With Stillinger-Weber (force field), we obtain for tetragonal Cd₂SeTe in P-4m2, #115 a bulk modulus of 47 GPa.